Simulation summary

Crystal, Symmetry, System, Functional, Remark, Result
bare Cu(111), -, "C atom (bonded to H and C, and to 3 Cu of the surface; one of 2 alike) of intact adsorbed C2H2, coverage 1.14 per nm²", RPBE ΔSCF on r2SCAN+rVV10 geometries, not checked against measurements, "core-level C 1s binding-energy shift (relative to C bonded to H and C in gaseous C2H2, after adding the adsorbate-free surface's work function) -3.05 eV"
monoclinic hafnium oxide, -, "Ca_Hf–Zr_Hf complex, charge -1, spin 1/2, about C1 symmetry, nucleus: Hf with 7 O at 2.04 to 2.24 Å, 3.2 Å from the atom with the most spin", r2SCAN on HSE06 geometries, this charge is never the stable one; the isotropic part lacks core polarization, isotropic ¹⁷⁷Hf hyperfine coupling a -6.32 MHz; axial ¹⁷⁷Hf hyperfine coupling b (A∥ = a + 2b) -0.26 MHz
"Sc-N bond breaking by acid hydrolysis (H₃O⁺, aqueous) in the Sc(OH)₂(H₂O)-NHSc(OH)₂(H₂O) cluster model of ScN", -, "explicit solvation by 3 extra waters, 1 molar etchant, hydrolytic mechanism", PBE0-D3(BJ)/SMD//B3LYP-D4, "this method missed its lab check; includes the metal's uptake of water; the metal may hold too few waters; forms with a further bridge, which can be much lower, were left out", "Gibbs energy of the reactant complex relative to the separated reactants (25 °C) -99.8 kJ/mol; Gibbs energy of the transition state relative to the separated reactants (Sc-N breaks and 2 H transfers, 25 °C) -50.8 kJ/mol; Gibbs energy of the product complex relative to the separated reactants (25 °C) -157.3 kJ/mol"
"EI channel yielding rearranged [N(Si(CH3)3)2]⁺ and neutral GeF from gas-phase GeF(N(Si(CH3)3)2), with 2 electrons outgoing", -, hmds: bis(trimethylsilyl)amido, ωB97M-V//ωB97X-D3(BJ), not checked against measurements, thermochemical threshold energy at 0 K 9.60 eV
the reaction CH3CH2OH* → CH3CHOH* + H* on Ru(0001) precovered with 1.3 dmbd per nm², -, "1.59 nm² cell, dmbd: 2,3-dimethylbutadiene", harmonic transition-state theory on rev-vdW-DF2, this method missed its lab check on clean surfaces' barriers; any barrier to entering the layer is left out, "log10 of the reaction probability per collision from the gas (300 °C, if the layer doesn't block it) -3.3"
amorphous InGaZnO_x (In/Ga/Zn molar ratio 5/1/3), -, "O atom (bonded to 3 In and 1 Zn; to 2 In and 1 Zn without the defect; 3.93 Å from the defect) at interstitial H (charge +1; as a hydroxyl; nearest metals Ga at 2.3 Å, In at 2.5 Å, Ga at 2.8 Å, In at 2.9 Å and Zn at 3.0 Å)", r2SCAN, such values missed their lab check; a learned potential made the glass; includes a lasting rearrangement of the glass, quadrupole coupling C_Q of ¹⁷O -2.50 MHz; field-gradient asymmetry η 0.59
RuTi, "Pm3̄m, #221", "nitrogen hopping between interstitial positions, p(N₂) = 1 bar, dilute-solution approximation, compound formation neglected", r2SCAN + harmonic transition-state theory, not checked against measurements, log10 of the permeability in atoms/(m s) (400 °C) 4.5; log10 of the permeability in atoms/(m s) (800 °C) 9.7
clean aluminum (111) surface, -, "ordered monolayer of C6H6O (R-OH → RO* + ½ H2, R = phenyl), molecular coverage 4.84 nm⁻², 2 per periodic cell", r2SCAN+rVV10 on rev-vdW-DF2 geometries, not checked against measurements; a thicker slab binds a little more weakly, "reaction energy per molecule (from the uncoated surface and the gas, negative if favourable) -1.41 eV"
cubic gallium phosphide, -, "Pt_Ga defect, charge-state-specific ground-state geometry", r2SCAN, the spin is unsure; not checked against measurements, "relaxation volume (charge +1, Fermi level at the valence band top) -1.5 Å³; relaxation volume (charge +1, Fermi level at the conduction band bottom) -4.6 Å³; slope of the formation energy with tensile biaxial strain in the (001) plane (charge +1, Fermi level at the valence band top, minimum over orientations) -53 meV/%; slope of the formation energy with tensile biaxial strain in the (001) plane (charge +1, Fermi level at the valence band top, maximum over orientations) 134 meV/%; slope of the formation energy with tensile strain under uniaxial stress along [110] (charge +1, Fermi level at the valence band top, minimum over orientations) -26 meV/%; slope of the formation energy with tensile strain under uniaxial stress along [110] (charge +1, Fermi level at the valence band top, maximum over orientations) 66 meV/%"
bare 4H-SiC(112̄0), -, "Hf atom (bonded to 4 Cl, and to C of the surface) of intact adsorbed HfCl4, adsorbed at an areal density of 0.93/nm²", r2SCAN ΔSCF on r2SCAN+rVV10 geometries, "not checked against measurements; less sure, as electrons probably drifted into a level that the hole pulls down; less sure for a transition metal in a compound", core-level Hf 4f7/2 binding-energy shift (relative to Hf bonded to 4 Cl in gaseous HfCl4) -1.64 eV; final-state (screening) part of the Hf 4f7/2 shift (relative to Hf bonded to 4 Cl in gaseous HfCl4) -1.89 eV
protonolysis reaction Rh(CH₂CHCH₂)₃(g) + CH₃CH₂OH(g) → Rh(CH₂CHCH₂)₂(CH₃CH₂O)(g) + CH₃CHCH₂(g), -, -, ωB97M-V//ωB97X-D3(BJ), this method missed its lab check on transition metals' reaction enthalpies, reaction enthalpy at 298 K 60.9 kJ/mol; Gibbs energy of reaction at 100 °C and 1 bar 54.8 kJ/mol; Gibbs energy of reaction at 200 °C and 1 bar 53.8 kJ/mol; Gibbs energy of reaction at 300 °C and 1 bar 52.9 kJ/mol; Gibbs energy of reaction at 400 °C and 1 bar 52.2 kJ/mol
amorphous GaZnO_x (Ga/Zn = 1/2), -, "Zn atom (neighbours O at 1.86, 1.99 and 2.07 Å; H at 1.67 Å; nearest metal Zn at 2.56 Å; 1.67 Å from the defect) at an O vacancy holding two H (charge 0; as two H on metals; the missing O was bonded to 1 Ga and 3 Zn; nearest metals Zn at 2.0 Å, Ga at 2.2 Å, Zn at 2.3 Å, Zn at 2.3 Å and Ga at 3.3 Å)", r2SCAN, such values missed their lab check; a learned potential made the glass, quadrupole coupling C_Q of ⁶⁷Zn -26.4 MHz; field-gradient asymmetry η 0.64
amorphous InGaO_x (In/Ga = 3/1), -, metal with a share of the trapped electrons at an O vacancy (charge 0), LAK ΔSCF on r2SCAN geometries, not checked against measurements; a learned potential made the glass; some sites may ionize in a larger cell; some sites aren't minima in HSE06, "core-level Ga 2p binding-energy shift (relative to its element's mean in the defect-free film, mean over 14 sites where that is Ga) -0.52 eV; core-level Ga 2p binding-energy shift (relative to its element's mean in the defect-free film, lowest of 14 sites where that is Ga) -1.33 eV; core-level Ga 2p binding-energy shift (relative to its element's mean in the defect-free film, highest of 14 sites where that is Ga) -0.12 eV; scatter (1σ) of the core-level Ga 2p binding-energy shift (over 14 sites where that is Ga) 0.33 eV"
atomic H adsorbed on Si-terminated CoSi2(111) precovered with 3.4 acac per nm², -, "1.49 nm² cell, acac: acetylacetonate", rev-vdW-DF2, this method missed its lab check on clean surfaces; the surface itself rearranges; the layer rearranges into a lower form than its reference, formation energy (against H2(g)) -0.24 eV
amorphous InGaO_x (In/Ga = 1/2), -, "O atom (neighbours In at 2.11 Å (which has 6 O), In at 2.20 Å (5 O), In at 2.24 Å (5 O), In at 2.29 Å (6 O)), pristine, quenched model 2, 1 eV broadening, energies calibrated against the measured ZnO peak", r2SCAN with half a core hole, such values missed their lab check; a learned potential made the glass, onset of the O K-edge absorption (where the cross-section reaches 0.25 Mb) 531.30 eV; centroid of the O K-edge absorption (over 528 to 548 eV) 538.46 eV; peak energy of the O K-edge absorption (1st of 4 peaks) 533.2 eV; peak energy of the O K-edge absorption (2nd of 4 peaks) 535.8 eV; peak energy of the O K-edge absorption (3rd of 4 peaks) 539.7 eV; peak energy of the O K-edge absorption (4th of 4 peaks) 545.4 eV
the gas-phase ion-pair formation e⁻ + BMe2(OPh) → BMe(OPh)⁺ + CH3⁻ + e⁻, -, -, PBE0-D3(BJ)//ωB97X-D3(BJ), not checked against measurements, thermochemical threshold energy at 0 K 10.16 eV